crystal & space group & method & result \\
\hline
K2Zn2AsP & P-6m2 & r²SCAN+rVV10 & absolute value of the nuclear quadrupole coupling constant of arsenic 23.7 MHz; highest pure quadrupole resonance frequency of arsenic 11.9 MHz; principal component of the electric field gradient at the phosphorus site -2.74 ×10²¹ V/m²; η of the EFG at P 0.00 \\
Cu2GaS3 & Imm2 & r²SCAN & absolute value of the nuclear quadrupole coupling constant of gallium 10.8 MHz; highest pure quadrupole resonance frequency of gallium 5.76 MHz \\
Rb2NbNiS4 & Fddd & r²SCAN+rVV10 & absolute value of the nuclear quadrupole coupling constant of nickel 71.1 MHz; highest pure quadrupole resonance frequency of nickel 35.8 MHz; principal component of the electric field gradient at the niobium site -8.26 ×10²¹ V/m²; η of the EFG at Nb 0.31; absolute value of the nuclear quadrupole coupling constant of niobium 63.9 MHz; highest pure quadrupole resonance frequency of niobium 10.6 MHz \\
NaCuUTe3 & Cmcm & r²SCAN+rVV10 & absolute value of the nuclear quadrupole coupling constant of copper 2.26 MHz; highest pure quadrupole resonance frequency of copper 1.17 MHz \\
Hf2Pt9Sb & P4/mmm & r²SCAN & absolute value of the nuclear quadrupole coupling constant of antimony 89.3 MHz; highest pure quadrupole resonance frequency of antimony 26.8 MHz \\
Sc2ZrZn & P4/mmm & r²SCAN & absolute value of the nuclear quadrupole coupling constant of zirconium 0.213 MHz; highest pure quadrupole resonance frequency of zirconium 0.064 MHz; principal component of the electric field gradient at the zinc site -1.93 ×10²¹ V/m²; η of the EFG at Zn 0.00; absolute value of the nuclear quadrupole coupling constant of zinc 5.69 MHz; highest pure quadrupole resonance frequency of zinc 1.71 MHz \\
SrNpZrO6 & P-31c & r²SCAN+U & absolute value of the nuclear quadrupole coupling constant of zirconium 26.0 MHz; highest pure quadrupole resonance frequency of zirconium 7.81 MHz; principal component of the electric field gradient at the oxygen site 2.33 ×10²¹ V/m²; η of the EFG at O 0.40; absolute value of the nuclear quadrupole coupling constant of oxygen 1.44 MHz; highest pure quadrupole resonance frequency of oxygen 0.420 MHz \\
Hf4SbAs2P & P-6m2 & r²SCAN & absolute value of the nuclear quadrupole coupling constant of arsenic 17.6 MHz; highest pure quadrupole resonance frequency of arsenic 8.81 MHz; principal component of the electric field gradient at the phosphorus site -1.00 ×10²¹ V/m²; η of the EFG at P 0.00 \\